Within DFT-HSE06, the V_Hf–W_Hf pair in HfZrO4 in Pc, #7 (polar orthorhombic phase, Hf and Zr in alternate (001) planes, charge -1, spin 1/2, about C1 symmetry, nucleus: Hf with 7 O at 2.02 to 2.26 Å, 2.12 Å from the atom with the most spin) (remark: this charge is never the stable one; the isotropic part lacks core polarization) is found to have a principal component of A(¹⁷⁷Hf) with the smallest absolute value of -19.7 MHz, an intermediate-magnitude principal value of the ¹⁷⁷Hf hyperfine tensor of -21.7 MHz and a largest-magnitude principal value of the ¹⁷⁷Hf hyperfine tensor of -22.4 MHz.
Mn on Ga's site next to O on N's site in wurtzite GaN in P63mc (charge 0, spin 5/2, about Cs symmetry, nucleus: N with 3 Ga at 1.90 to 1.92 Å and 1 Mn at 2.05 Å, 2.05 Å from the atom with the most spin, mean of 3 alike) was studied in DD-PBE0 on HSE06 geometries, where its ¹⁴N isotropic hyperfine coupling constant equals 0.92 MHz, its ¹⁴N anisotropic hyperfine constant b (A∥ = a + 2b) equals 0.34 MHz, its ¹⁴N nuclear quadrupole coupling constant equals -1.39 MHz and its net spin within the atom's Voronoi cell equals 0.069 electrons.
Within DFT-HSE06, Rh on Mg's site in MgO in Fm-3m (net spin 1 μB at charge +2 and 0 μB at charge +1) is found to have a (2+/1+) charge transition level above the VBM of 0.67 eV and a (2+/1+) charge transition level below the CBM of 5.87 eV.
The V_La–Hf_Al pair in rhombohedral LaAlO3 (lowest-energy configuration for each charge state) was studied in DFT-HSE06 (remark: rough, as the host's stress is far from linear; not checked against measurements), where its lowest diagonal component of the elastic dipole tensor in its principal axes, for charge state -2 and a Fermi level at the valence band edge (positive if it swells the crystal) equals 12.3 eV, its intermediate principal double-force moment of the defect (elastic dipole, positive = expansive), charge -2, Fermi level at the top of the valence band equals 18.9 eV and its highest principal component of the elastic dipole tensor, P_max (charge state -2, Fermi level at the valence band maximum, positive for expansion of the host) equals 21.0 eV.
The Ti_Hf–La_Hf pair in zircon-type HfSiO4 (charge +1, spin 1, about C1 symmetry, nucleus: O with 1 Si at 1.65 Å and 1 Hf at 2.08 Å, 7.05 Å from the atom with the most spin) was studied in DD-PBE0 on HSE06 geometries, where its ¹⁷O isotropic hyperfine coupling constant equals -29.5 MHz, its ¹⁷O anisotropic HFCC A_aniso (A∥ = A_iso + 2A_aniso) equals -45.2 MHz, its nuclear quadrupole coupling constant of ¹⁷O equals -9.16 MHz and its net spin within the atom's Voronoi cell equals 0.550 electrons.
O interstitial in amorphous In-Ga-Zn-O (In:Ga:Zn = 2:1:1) (site whose q = 0 relaxed structure is a peroxide, In–O distances 2.25 and 2.34 Å to one O and 2.23, 2.29 and 2.30 Å to its partner) was studied in DFT-HSE06 (remark: a learned potential made the glass; not checked against measurements, and a related check on crystals missed; the RPA puts such levels lower in energy; one site in one model; includes a lasting rearrangement of the glass), where its (0/2-) charge transition level below the CBM equals 0.79 eV.
An O atom (neighbours Ga at 1.85 Å (which has 4 O), Ga at 1.92 Å (4 O), Zn at 1.95 Å (3 O); 1.98 Å from the defect) at an O vacancy (charge +2; the missing O was bonded to 2 Ga and 1 Zn; nearest metals Ga at 2.3 Å, Zn at 2.3 Å, Ga at 2.4 Å, Ga at 3.1 Å and Ga at 3.4 Å) in amorphous gallium zinc oxide with an atomic Ga:Zn ratio of 2:1 was studied in DFT-r2SCAN (remark: such values missed their lab check; a learned potential made the glass), where its oxygen-17 quadrupolar coupling C_Q equals 5.50 MHz and its EFG tensor asymmetry equals 0.50.
Within harmonic transition-state theory on r2SCAN+rVV10//rev-vdW-DF2, the reaction Ni(CH2CHCH2)(Cp)* → Ni(cyclo[CCHCHCHCH])(CH2CHCH2)* + H* on Ni-terminated δ-Ni2Si(100) (axes b < a < c) (remark: the same calculation in rev-vdW-DF2 missed its lab check on barriers; an adsorbate's ring lies on the surface, and has nearly left its metal; close to its periodic image, so may depend on the cell's size; the barrier may be too low, as DFT didn't follow the whole path) is found to have a log10 of the rate constant of the forward reaction in s⁻¹ at 200 °C of -0.2, a log10 of the rate constant of the forward reaction in s⁻¹ at 300 °C of 2.2, a log10 of the rate constant of the forward reaction in s⁻¹ at 400 °C of 3.9 and a base-10 logarithm of the per-site reverse rate constant in s⁻¹ at 300 °C and unit coverages of 1.8.
Within TASK, Hf-site Zn near the a-HfO2/a-In3GaZn2O8 interface (2.0 Å deep in the a-HfO2 layer measured from interface 1, bonded to 8 O) (remark: one site in one model; a metastable level in HSE06; includes a wider rearrangement of the stack; not converged with the cell's size; the same calculation in HSE06 missed its lab check) is found to have a (-1/-2) charge transition level above the a-In3GaZn2O8 VBM of 0.27 eV.
Within r2SCAN-D4//ωB97X-D3(BJ), the association complex formed by Sn(CH3)2Cl2 and Al(CH3)3 in the gas phase before they exchange ligands to yield Sn(CH3)3Cl and Al(CH3)2Cl (singlet spin state) (remark: not checked against measurements) is found to have an enthalpy minus the summed enthalpies of the isolated reactants, all at 298 K of -44.4 kJ mol⁻¹.
Hf adatom at a close-packed Ta(110) step was studied in transition-state theory on PBEsol (remark: the same calculation in r2SCAN+rVV10 missed its lab check on barriers), where its single-path rate of adatom descent at the step via the hopping mechanism at 25 °C equals 5.7e-16 s⁻¹, its single-path rate of adatom descent at the step via the hopping mechanism at 100 °C equals 1.9e-10 s⁻¹, its single-path rate of adatom descent at the step via the hopping mechanism at 250 °C equals 0.00037 s⁻¹ and its single-path rate of adatom descent at the step via the hopping mechanism at 400 °C equals 1.1 s⁻¹.
Within LAK on r2SCAN geometries, an H atom (neighbours Ga at 1.57 Å (which has 4 O); nearest O at 2.43 and 2.43 Å) at interstitial H (charge -1; as H on metal; nearest metals Ga at 1.6 Å, Ga at 2.3 Å, Ga at 2.4 Å, Ga at 2.8 Å and Ga at 3.0 Å) in amorphous indium gallium oxide with an atomic In:Ga ratio of 1:5 (remark: such values missed their lab check, which had only other elements; a learned potential made the glass; usually not the lowest form at this charge) is found to have a ²H quadrupolar coupling constant (C_Q) of 0.070 MHz and an EFG tensor asymmetry of 0.31.
monolayer boron phosphide on a polar monolayer of α-In2Se3-type Ga2Se3 (2×2 on √3×√3 cells, rotated by 30°, the polar layer strained to fit, the polar layer's dipole away from boron phosphide, which lies on its sixfold side) was studied in rev-vdW-DF2 (remark: not checked against measurements), where its calculated VBM–CBM gap equals 0.63 eV.
Within harmonic transition-state theory on RPBE//rev-vdW-DF2, the reaction Mo(PhMe)2* → Mo(PhMe)* + PhMe* on Mo(110) precovered with 9.1 O per nm² (lateral cell area: 1.75 nm²) (remark: the barrier may be too high, as the path starts above the reactants' lowest state; the path may rise further; any barrier to entering the layer is left out; only an estimate, as no saddle converged; may be too fast, as any rise to the separated fragments isn't counted) is found to have a log10 of the reactive uptake coefficient at 300 °C, excluding site blocking by the layer of -28.9.
Interstitial Mn in Ti3SiC2 in P63/mmc was studied in optB86b-vdW on r2SCAN geometries, where its atomic magnetic moment of manganese equals 0 μ_B.
NHNH/Ir(100) was studied in detailed balance with unit sticking on r2SCAN+rVV10//rev-vdW-DF2 (remark: the same calculation in rev-vdW-DF2 missed its lab check on binding energies), where its common logarithm of the desorption rate coefficient k_des in s⁻¹ at 200 °C equals -19.6, its common logarithm of the desorption rate coefficient k_des in s⁻¹ at 300 °C equals -13.0 and its common logarithm of the desorption rate coefficient k_des in s⁻¹ at 400 °C equals -8.5.